First-principles data

Zr2S3Se [P3m1] was studied in DFT-LDA (remark: without LO-TO splitting), where its highest optical phonon frequency at Γ equals 339 cm^-1.